{"formula": "Nb4CS5", "sg": "C2/m, monoclinic", "xc": "r2SCAN meta-GGA", "resistivity times mean free path along worst axis [×10⁻¹⁶ Ω m²]": 362}
{"formula": "AcAlSeO6", "sg": "P312", "xc": "r2SCAN shifted to the HSE06 gap", "onset of direct absorption at 1 per μm [eV]": 5.19, "computed onset above band gap [eV]": 0.63, "onset of direct absorption at 10 per μm [eV]": 5.54, "direct absorption at 589 nm [per μm]": 0.00, "efficiency of an ideal solar cell 0.5 μm thick by direct absorption [%]": 0.0}
{"formula": "Pa2Os2In", "sg": "P4/mbm", "xc": "r2SCAN meta-GGA", "reflectance (450 nm) [%]": 61, "reflectance (550 nm) [%]": 59, "reflectance (633 nm) [%]": 64, "reflectance (650 nm) [%]": 64}
{"formula": "AuCrF6", "sg": "R-3", "xc": "r2SCAN+U", "elastic constant (C15) [GPa]": -12.5}
{"formula": "C14H30N4O10", "sg": "P-1, triclinic", "xc": "r2SCAN+rVV10", "elastic constant (C11) [GPa]": 30.7, "elastic constant (C12) [GPa]": 17.0, "elastic constant (C13) [GPa]": 18.3, "elastic constant (C22) [GPa]": 20.3, "elastic constant (C23) [GPa]": 15.0, "elastic constant (C33) [GPa]": 40.3}
{"formula": "rubidium sodium thallium chloride (Rb3NaTl2Cl6)", "sg": "C2/m, monoclinic", "xc": "HSE06 hybrid DFT", "computed band gap [eV]": 4.7}
{"formula": "Ca6Al2NF", "sg": "Fm-3m, cubic", "xc": "r2SCAN meta-GGA", "states at the Fermi level [per eV per atom]": 0.66}
{"formula": "Fr2(OH)Cl", "sg": "P2_1/m, monoclinic", "xc": "r2SCAN+rVV10", "energy above hull [meV/atom]": 22, "density [g/cm³]": 5.70, "formation energy with spin-orbit coupling [eV/atom]": -1.732}